## karrooite (Ti2MgO5), -0.8% (010) biaxial strain
PBEsol results
remark: doubtful
mean electron mass: 1.84 m_e

## RbI [R3m]
r²SCAN results
remark: doubtful
hole mass (harmonic mean over directions): 1.411 m_e

## ordered W0.75Mo0.25O3 [Pmmm], biaxially strained by +1.6% in the (010) plane, cell otherwise fixed
r²SCAN+rVV10 results
remark: doubtful
hole mass (harmonic mean over directions): 1.746 m_e

## V2ZrTe4 [C2/m]
AM05 results
calculated band gap: 0.0 eV